Simulation summary

monoclinic hafnium germanate in P2/c, No. 13 by PBE -> formation energy from the elements -2.5 eV per atom
BaSr3Mn4O12 in P-6m2 by PBE (remark: not the ground state) -> largest on-site spin moment 2.695 Bohr magnetons
In₅GaTe₆, 2D sheet by HSE06@PBE -> E_vac − E_CBM 3.7 eV
(100)-oriented monoclinic ordered MnSi₀.₅Ge₀.₅ surface in P2₁, No. 4, t_film = 9.3 Å by PBE -> electronic density of states near the Fermi level (within about 0.2 eV) 0.646 states/eV per atom, spin polarization ratio near the Fermi energy -10.04 %, largest on-site spin moment 2.923 Bohr magnetons
orthorhombic ordered Zr₁.₅Ti₀.₅N in Amm2, No. 38 by PBE -> a-axis length 3.243 Å, cell length b 7.679 Å, c lattice constant 7.353 Å, crystal density 6.341 g cm⁻³, mean nearest-neighbour distance 2.190 Å, shortest nearest-neighbor distance 2.112 Å
L12 CoPd₃ by EAM (force field) -> volume 14 Å³/atom
monoclinic Si₅C₃Ge₂ in Cm, No. 8 by PBE -> a-axis length 11.17 Å, cell length b 3.335 Å, c lattice constant 8.600 Å
CuPt-type GaAs₀.₅Sb₀.₅, neutral point defect Vac_{As}, 28-atom cell, μ_i = μ_i(pure element) by PBEsol -> defect formation enthalpy ΔH_f 2.4 eV